Simulation summary

| formula | space group | case | method | remark | substitutional energy [eV] |
|---|---|---|---|---|---|
| ordered Ge1.5Si1.5N4 | Cc | In at the Ge position (site 3 of 3), 1 in 6 | MACE-MPA-0 (machine-learned potential) | - | 2.2 |
| γ-P3N5 | Imm2 | Si substituting for P (4-fold site), 1 in 12 | DFT-LDA | doubtful: it includes the strain energy of another functional's geometry | 0.5 |
| WMoO4 | - | Cr substituting for Mo in a sheet, 1 in 6 | r²SCAN | doubtful | 0.9 |
| Ti8Si7Ge | P2/m | Ga substituting for Si (site 5 of 5), 1 in 14 | MACE-MPA-0 (machine-learned potential) | - | 0.3 |
| Al1 As3 Ga5 P3 | Pm | Te at the As position (site 2 of 3), 1 in 6 | r²SCAN+SOC | doubtful: it includes the strain energy of another functional's geometry | 1.5 |
| B1 CdS | - | Zn at the Cd position, 1 in 16 | r²SCAN | - | 0.3 |
| B2 C1 Ni2 Y1 | I4/mmm | La at the Y position, 1 in 5 | GGA-PBEsol | - | 0.7 |
| zinc-blende Si0.5Ge0.5 | - | Al at the Si position, 1 in 16 | SevenNet-0 (machine-learned potential) | - | 0.0 |
| PbPSe3 | P21/c | S substituting for Se (site 1 of 3), 1 in 24 | WC | doubtful: it includes the strain energy of another functional's geometry | -0.2 |
| C49 ZrSi2 | - | Zn at the Si position (next to 4 Si and 4 Zr), under +1.2% of biaxial strain in the (001) plane, 1 in 20 | PET-OMAD-S (machine-learned potential) | - | 0.6 |
| Mo2 S1 Se2 Te1 | P3m1 | Bi at the Te position, under +1.6% of biaxial strain in the (0001) plane, 1 in 4 | optB86b-vdW | doubtful: it includes the strain energy of another functional's geometry | 1.3 |
| As2 In6 P3 Sb1 | P31m | S at the P position, 1 in 9 | GGA-PBE | doubtful: it includes the strain energy of another functional's geometry | -0.2 |
| Al3 Cu2 | P-3m1 | Au at the Cu position, 1 in 12 | MS2 | doubtful: it includes the strain energy of another functional's geometry | -0.3 |
| cristobalite-type BPO4 | - | As at the P position, 1 in 5 | SevenNet-l3i5 (machine-learned potential) | - | 3.9 |
| BaPt2S3 | P41212 | Y substituting for Ba, 1 in 4 | GGA-PBE | - | 1.6 |
| Mg4 P2 Se1 | P4/mmm | Cl at the Se position, 1 in 4 | SevenNet-l3i5 (machine-learned potential) | - | -0.8 |
| Hf1 Se2 Te2 Zr1 | P2/m | S at the Te position, 1 in 8 | PET-MAD-S 1.6 (machine-learned potential) | doubtful: it includes the strain energy of another functional's geometry | -1.2 |
| Ba3 P4 | Cc | La at the Ba position (site 2 of 2), 1 in 12 | PET-MAD-S 1.6 (machine-learned potential) | - | -0.3 |
| B2 Rh6 Sn5 | P-62m | C at the B position (site 1 of 2), 1 in 4 | GGA-PBEsol | - | 1.6 |
| Zr2As3Se | P4mm | Br substituting for Se, 1 in 4 | GGA-PBE | doubtful: it includes the strain energy of another functional's geometry | 0.9 |
| Ag9 Au1 In2 | P4/mmm | Pb at the In position, 1 in 4 | r²SCAN | doubtful | 0.7 |
| Al3 Ga3 In2 N8 | Pm | Ge at the Al position (site 2 of 3), 1 in 6 | DFT-LDA | doubtful: it includes the strain energy of another functional's geometry | 3.7 |
| beta-MoSi2 | P6222 | Bi at the Si position, 1 in 18 | GGA-PBEsol | - | 4.6 |
| rock-salt LiCl | - | Ag at the Li position, 1 in 27 | GGA-PBE | doubtful: it includes the strain energy of another functional's geometry | 3.1 |
| Ga2 N3 Y1 | P3m1 | Zn at the Ga position (site 2 of 2), 1 in 8 | r²SCAN | - | 2.4 |
| Nb1 Te4 W1 | Cm | I at the Te position (site 2 of 4), 1 in 24 | DFT-LDA | doubtful: it includes the strain energy of another functional's geometry | -0.9 |
| PtTe2 | P-3m1 | Br substituting for Te, 1 in 18 | GGA-PBE | doubtful: it includes the strain energy of another functional's geometry | 0.4 |
| Ge1 Si2 | P1 | Co at the Si position (site 2 of 8), 1 in 16 | PET-OMat-S (machine-learned potential) | - | 1.7 |
| ordered Ga0.75Al0.25P | Amm2 | Sn at the Ga position (site 2 of 2), 1 in 12 | MACE-MPA-0 (machine-learned potential) | - | 1.1 |
| In1 Mo3 Se3 | P63/m | Cr at the Mo position, 1 in 12 | AM05 | doubtful: it includes the strain energy of another functional's geometry | 0.3 |
| Bi2 Sb4 Te9 | P1 | As at the Te position (site 3 of 9), 1 in 18 | DFT-LDA | doubtful: it includes the strain energy of another functional's geometry | 0.8 |
| Al1 Ti1 | P-3m1 | vanadium at the Ti position, 1 in 18 | PET-OMat-S (machine-learned potential) | - | 0.5 |